{"compound": "tetragonal AlSbO₄", "space_group": "I4₁md", "method": "HSE06 hybrid DFT", "theoretical energy band gap [eV]": 3.46}
{"compound": "triclinic CdNi(TeO₃)₂", "space_group": "P1", "method": "r2SCAN+U", "theoretical energy band gap [eV]": 2.89}
{"compound": "rhombohedral Tl₂Ca(CO₃)₂", "space_group": "R3̄m", "method": "r2SCAN+rVV10", "theoretical energy band gap [eV]": 4.05}
{"compound": "monoclinic Ag₂TcCl₄F₂", "space_group": "C2/m", "method": "HSE06 hybrid DFT", "theoretical energy band gap [eV]": 2.71}
{"compound": "ScZr2Rh", "space_group": "Immm", "method": "r2SCAN meta-GGA", "theoretical energy band gap [eV]": 0.00}
{"compound": "Li3HoBi2S6", "space_group": "C2/m", "method": "r2SCAN meta-GGA", "remark": "4f levels left out", "theoretical energy band gap [eV]": 2.30}
{"compound": "orthorhombic CdBeSe₂", "space_group": "Pmc2₁", "method": "HSE06 hybrid DFT", "theoretical energy band gap [eV]": 2.49}
{"compound": "monoclinic FeGaSbO₆", "space_group": "C2/c", "method": "r2SCAN+U", "theoretical energy band gap [eV]": 0.54}
{"compound": "monoclinic Ba₃SrCo₄O₁₂", "space_group": "Pm", "method": "r2SCAN+U", "theoretical energy band gap [eV]": 1.48}
{"compound": "monoclinic K₂Sc₂NpSe₆", "space_group": "C2/m", "method": "r2SCAN+rVV10", "theoretical energy band gap [eV]": 1.41}
{"compound": "monoclinic K₂HgNpO₆", "space_group": "C2/m", "method": "r2SCAN meta-GGA", "theoretical energy band gap [eV]": 0.00}
{"compound": "hexagonal Ho₂NiAs₂", "space_group": "P6₃/mmc", "method": "HSE06 hybrid DFT", "remark": "4f levels left out", "theoretical energy band gap [eV]": 0.00}
{"compound": "CaLa2Cu2", "space_group": "P4/mbm", "method": "r2SCAN meta-GGA", "theoretical energy band gap [eV]": 0.00}
{"compound": "RbK2PuI8", "space_group": "P-1", "method": "r2SCAN+U", "theoretical energy band gap [eV]": 0.00}
{"compound": "tetragonal Ba₂InNbO₆", "space_group": "P4/mmm", "method": "HSE06 hybrid DFT", "theoretical energy band gap [eV]": 1.27}
{"compound": "rhombohedral K₂ThW₃O₁₂", "space_group": "R3̄m", "method": "r2SCAN meta-GGA", "theoretical energy band gap [eV]": 2.73}
{"compound": "orthorhombic HfNbMo₆", "space_group": "Amm2", "method": "r2SCAN meta-GGA", "theoretical energy band gap [eV]": 0.00}
{"compound": "cubic Sr₂ScSnO₆", "space_group": "Fm3̄m", "method": "HSE06 hybrid DFT", "theoretical energy band gap [eV]": 0.00}
{"compound": "monoclinic La₂RhZn", "space_group": "P2/m", "method": "r2SCAN meta-GGA", "theoretical energy band gap [eV]": 0.00}
{"compound": "tetragonal SrLaS₂F", "space_group": "P4/nmm", "method": "HSE06 hybrid DFT", "theoretical energy band gap [eV]": 1.13}
{"compound": "PtAu2", "space_group": "P-3m1", "method": "HSE06 hybrid DFT", "theoretical energy band gap [eV]": 0.00}
{"compound": "tetragonal TiRh₄Zn₂Si", "space_group": "P4/mmm", "method": "HSE06 hybrid DFT", "theoretical energy band gap [eV]": 0.00}
{"compound": "C17H13F4NO", "space_group": "P-1", "method": "HSE06 hybrid DFT", "theoretical energy band gap [eV]": 3.60}
{"compound": "monoclinic CaPdNpSe₃", "space_group": "P2₁/m", "method": "HSE06 hybrid DFT", "theoretical energy band gap [eV]": 0.00}
{"compound": "Ba2NiMnClF7", "space_group": "P21/m", "method": "HSE06 hybrid DFT", "theoretical energy band gap [eV]": 4.71}
{"compound": "NaMnO4", "space_group": "P21/c", "method": "HSE06 hybrid DFT", "theoretical energy band gap [eV]": 3.18}
{"compound": "trigonal ErYCu₂O₄", "space_group": "P3̄m1", "method": "r2SCAN meta-GGA", "remark": "4f levels left out", "theoretical energy band gap [eV]": 2.98}
{"compound": "monoclinic Ba₃Si₂N₂", "space_group": "P2₁/m", "method": "HSE06 hybrid DFT", "theoretical energy band gap [eV]": 0.00}
{"compound": "monoclinic Na₃Mn₂SbO₆", "space_group": "C2/m", "method": "HSE06 hybrid DFT", "theoretical energy band gap [eV]": 2.73}
{"compound": "monoclinic CaSeO₄·2H₂O", "space_group": "C2/c", "method": "HSE06 hybrid DFT", "theoretical energy band gap [eV]": 6.42}
{"compound": "triclinic C₁₀H₈MnN₁₄", "space_group": "P1̄", "method": "HSE06 hybrid DFT", "theoretical energy band gap [eV]": 2.84}
{"compound": "orthorhombic FeF₂", "space_group": "Pbca", "method": "HSE06 hybrid DFT", "theoretical energy band gap [eV]": 3.71}